DFT results

With r²SCAN, we obtain for electron self-trapping in 2H-CuScO2 (No. 194) (remark: the carrier may be free) a self-trapping energy of 0.50 eV, an energy level below the conduction band minimum of 1.59 eV, an energy cost of the lattice distortion of 1.09 eV and a barrier height for site-to-site hopping of 0.26 eV. With r²SCAN, we obtain for a self-trapped hole polaron in cubic SnS2 (No. 227) a self-trapping energy of 0.11 eV, a level energy relative to the VBM (E − E_VBM) of 0.93 eV and an energy cost of the lattice distortion of 0.82 eV. Calculations on a self-trapped hole polaron in orthorhombic WO2Cl2 (No. 26) with r2SCAN+rVV10 yield a self-trapping energy of 0.69 eV, a level energy relative to the VBM (E − E_VBM) of 1.83 eV, an energy cost of the lattice distortion of 1.14 eV and a barrier height for site-to-site hopping of 0.13 eV. Calculations on electron self-trapping in rhombohedral CsSbF6 (No. 148) with r²SCAN yield a self-trapping energy of 1.34 eV, an energy level below the conduction band minimum of 3.29 eV and an energy cost of the lattice distortion of 1.95 eV. Calculations on a self-trapped hole polaron in tetragonal Cd4TeSe2S (No. 121) with r2SCAN+rVV10 (remark: no self-trapped carrier was found) yield a self-trapping energy of 0.00 eV. Calculations on a self-trapped electron in SrZnO2 (Pnma) with r²SCAN (remark: no self-trapped carrier was found) yield a self-trapping energy of 0.00 eV. With r2SCAN+rVV10, we obtain for a self-trapped hole polaron in triclinic CsSnSe3 (No. 2) a self-trapping energy of 0.16 eV, a level energy relative to the VBM (E − E_VBM) of 0.61 eV and an energy cost of the lattice distortion of 0.45 eV. With r2SCAN+rVV10, we obtain for electron self-trapping in rhombohedral HfS2 (No. 166) (remark: no self-trapped carrier was found) a self-trapping energy of 0.00 eV.